DFT results

B1WC run on B2BrI5 (Pm), at p = 6 GPa finished: calculated min. direct gap = 2.898 eV